First-principles data

[PBE0-D3(BJ)] gas-phase reaction AsH3 → AsH2 + H: As-L bond length in the reactant (L = leaving ligand, bound through H) = 1.518 Å, total Wiberg-Mayer bond order to the dissociating ligand = 1.00, inverse compliance constant of the breaking bond = 284 N/m, atoms-in-molecules (AIM) charge on the leaving ligand in the reactant = -0.27 e, bond snapping energy (electronic, unrelaxed fragments) = 320 kJ mol⁻¹